Simulation summary

At the optB88-vdW on rev-vdW-DF2 geometries level, an ordered monolayer of the carboxylic acid C8H8O2 (R-COOH → RCOO* + H*, R = benzyl, H* on a surface anion) on adsorbate-free rutile-type SnO₂(110) (remark: not checked against measurements; sensitive to the slab's thickness; a small difference, which magnifies errors; at one density or more, not every molecule is bonded to the surface; at one density or more, protons moved, so the layer isn't quite the equation's product) shows a ΔE_rxn per additional molecule for a coverage change from 3.11 to 4.66 nm⁻² (exothermic if negative) of -1.1 eV.
At the optB88-vdW//rev-vdW-DF2 level, the reaction Rh(CH₂CHCH₂)(CO)₂* → Rh(CH₂CHCH₂)(CO)* + CO* on Si-terminated MnP-type RhSi(011) (b < a < c) with 12.6 Si per nm² preadsorbed (1.58 nm² cell) (remark: the same calculation in rev-vdW-DF2 missed its lab check on clean surfaces' barriers; the barrier may be too high, as the path starts above the reactants' lowest state; the search may have missed a lower arrangement of the layer) shows a TS energy vs. gas-phase reactant of -1.09 eV.
At the rev-vdW-DF2//r2SCAN+rVV10 level, the reaction O-SiMe2(OMe)* + H2O → O-SiMe2(OH)* + MeOH (co-reactant's ligand exchange; following O-H* + SiMe2(OMe)2 → O-SiMe2(OMe)* + MeOH; the grafted Si is bonded to one O of the surface) on SiO₂(101) (α-cristobalite, 4.9 single silanols/nm²) (1.63 nm² cell) (remark: r2SCAN+rVV10 missed its lab check on barriers; a higher saddle may lie on the way) shows an activation energy Ea measured from the adsorbed state of 1.25 eV, a barrier height measured from the separated reactants of 0.51 eV and an activation barrier for the reverse reaction, starting from the adsorbed products of 1.31 eV.
According to r2SCAN on HSE06 geometries, Mn on Si's site in zinc-blende SiGe [F-43m] (an ordered alloy, charge 0, spin 3/2, about C3v symmetry, nucleus: Si with 4 Ge at 2.40 to 2.41 Å, 3.92 Å from the atom with the most spin, mean of 6 alike) (remark: may be spin-contaminated; sensitive to the k-mesh) has a Voronoi spin population of the atom of -0.016 electrons.
According to HISS + one-dimensional multiphonon theory with HSE06 coupling, interstitial carbon neighboring phosphorus substituting for carbon in 4H-SiC (on the hexagonal site of C, net spin 0 μB at charge +3 and 1 μB at charge +2, in a metastable form at charge +2) (remark: it has rearranged away from the named sites; the pair isn't bound at some charges; the repulsion is overstated; depends on where the coupling is taken; such values missed their lab check badly, and real capture can be far faster) has a σp (direct multiphonon, 300 K, q = +2) of 9.8e-24 cm².
At the RPBE//rev-vdW-DF2 level, the reaction Rh(cod)(Cp)* → Rh(cyclo[CH2CH2CHCHCH2CHCHCH])(Cp)* + H* on Rh(211) precovered with 7.9 NH per nm² (1.78 nm² cell, cod: 1,5-cyclooctadiene) (remark: any barrier to entering the layer is left out) shows a TS energy vs. gas-phase reactant of 2.08 eV.
At the LAK on r2SCAN geometries level, an O atom (bonded to 3 In; 2.91 Å from the defect) at an O vacancy holding one H (charge -1; as H on metal; the missing O was bonded to 3 In and 1 Ga; nearest metals Ga at 1.7 Å, In at 1.9 Å, In at 2.4 Å, In at 2.5 Å and In at 3.6 Å) in a-In-Ga-O (cation ratio In:Ga = 3:1) (remark: such values missed their lab check; a learned potential made the glass; it may ionize in a larger cell; metals trap two of the electrons, and in HSE06 such forms are almost never as stable as charge +1) shows an oxygen-17 quadrupolar coupling C_Q of 3.59 MHz.
At the PBEsol ΔSCF on r2SCAN+rVV10 geometries level, a surface Al atom (bonded to 3 N, and to Cl of the adsorbate; 1.7 Å below the adsorbate-free surface's top heavy atom; one of 3 alike) beside intact adsorbed SiCl4 on AlN(0001) surface with three F atoms per four surface Al atoms (coverage 1.00 per nm²) (remark: its lab check passed, but had no case like this; the slab has an unscreened polarization field; the slab's own field lowers the top's lines by roughly 0.55 eV against the substrate's; at best metastable, as a reacted form is lower; a bond of the surface opens) shows an Al 2p3/2 binding energy shift relative to the substrate peak of 0.47 eV.
At the LAK on r2SCAN geometries level, an O atom (bonded to 3 In; 3.98 Å from the defect) at interstitial H (charge -1; as a hydroxyl; nearest metals Zn at 2.4 Å, In at 2.5 Å, Zn at 2.7 Å, In at 2.8 Å and In at 3.0 Å) in a-In–Ga–Zn–O with cation ratio In:Ga:Zn = 4:1:1 (remark: such values missed their lab check; a learned potential made the glass; it may ionize in a larger cell; metals trap two of the electrons, and in HSE06 such forms are almost never as stable as charge +1) shows an oxygen-17 quadrupolar coupling C_Q of 4.80 MHz.
According to a collision-limit estimate on ωB97M(2)//PBE0-D3(BJ) with Lindemann falloff, the gas-phase reaction CH3CH2N(CH3)CH3 → N(CH3)2 + C2H5 (remark: not checked against measurements) has an upper bound on the rate constant as log10(k/s⁻¹), 300 °C, 100 Pa N₂ of -9.9.
At the HISS level, an interstitial C atom close to the interface between Al₂O₃ and 4H-SiC(0001) (4.0 Å into the amorphous Al2O3 from interface 2, the C face, (000-1), of 4H-SiC against Al2O3, bonded to 1 Al + 2 O at charge +2, bonded to 5 Al at charge -4) (remark: one site in one model; a metastable level in HSE06; not converged with the cell's size; the same calculation in HSE06 missed its lab check) shows an ε(+2/+1) − E_VBM, 4H-SiC of 1.42 eV.
According to HSE, lanthanum substituting for zirconium in ZrSiO₄ [I4₁/amd, no. 141] (charge 0, spin 1/2, about C1 symmetry, nucleus: Zr with 8 O at 2.05 to 2.31 Å, 2.11 Å from the atom with the most spin) (remark: the defect's images may have set the spin's place; the isotropic part is numerically unsure by about 3 MHz; the isotropic part lacks core polarization) has a ⁹¹Zr Fermi contact term A_iso of 11.3 MHz.
At the HSE level, a missing O atom near the interface of SiO₂ with 4H-SiC(1-100) (0.4 Å into the amorphous SiO2 from interface 1, at a site bonded to 2 Si) (remark: one site in one model; its rebonding leaves an atom further out short of a bond; involves a charge that breaks a bond of the interface's own) shows a spin-only total magnetic moment of the supercell, charge state -2 of 0.00 μ_B and a nearest Si–Si spacing across the vacancy for q = -2 of 3.65 angstrom.
At the rev-vdW-DF2 level, Mo in place of one Ni atom 4.3 Å below the Al-terminated NiAl(100) surface shows a z(Mo) − z(top atoms of clean surface) of -4.23 angstrom, a Δr(Mo) relative to the lattice site of 0.08 angstrom, a distance from the molybdenum atom to its nearest aluminum neighbor of 2.56 angstrom, a distance from the molybdenum atom to its nearest nickel neighbor of 2.90 angstrom, a Bader net atomic charge Q(Mo) of -2.22 e and a max. host atom displacement of 0.16 angstrom.
At the GGA-PBEsol level, Al₃Ni₂ [P-3m1, no. 164] (D513 structure, in tension along [10-10], other stresses relaxed) shows a true axial stress σt under 1% tensile strain of 2.18 GPa, a true axial stress σt under 2.5% tensile strain of 5.13 GPa, a true axial stress σt under 5% tensile strain of 9.30 GPa, a true axial stress σt under 7.5% tensile strain of 12.7 GPa, a true axial stress σt under 10% tensile strain of 15.2 GPa and a true axial stress σt under 12.5% tensile strain of 17.1 GPa.
According to HSE, Au on Si's site next to B on Si's site in diamond cubic Si [Fd-3m] (in its lowest form at each charge) (remark: the spin is unsure) has a change in defect formation energy at -1.5% volumetric strain under hydrostatic deformation, charge state 0 of -149 meV, a change in defect formation energy at +1.5% volumetric strain under hydrostatic deformation, charge state 0 of 140 meV, a change in defect formation energy at -2% biaxial strain in the (001) plane, most favorable orientation, charge state 0 of -625 meV, a change in defect formation energy at +2% biaxial strain in the (001) plane, most favorable orientation, charge state 0 of 55 meV, a change in defect formation energy at -1% strain under uniaxial stress along [110] for charge state 0, most favorable orientation of -146 meV and a change in defect formation energy at +1% strain under uniaxial stress along [110] for charge state 0, most favorable orientation of -18 meV.